{"formula": "4H-SiC", "case": "complex of vanadium incorporated on the Si sublattice and the C vacancy, 4H polytype, charge 0, spin 1/2, on the hexagonal site of C and the hexagonal site of Si, about Cs symmetry, nucleus: Si with 4 C at 1.87 to 1.89 Å, 5.17 Å from the atom with the most spin, mean of 2 alike", "xc": "DFT-HSE06", "remark": "the isotropic part lacks core polarization", "isotropic ²⁹Si hyperfine coupling a [MHz]": 16.9, "axial ²⁹Si hyperfine coupling b (A∥ = a + 2b) [MHz]": 1.40}
{"formula": "c-Si", "case": "S substitutional, charge +1, spin 1/2, about Td symmetry, nucleus: Si with 3 Si at 2.34 Å and 1 S at 2.44 Å, with the most spin, mean of 4 alike", "xc": "DD-PBE0 on HSE06 geometries", "remark": "the isotropic part lacks core polarization", "isotropic ²⁹Si hyperfine coupling a [MHz]": -22.6, "axial ²⁹Si hyperfine coupling b (A∥ = a + 2b) [MHz]": -11.5}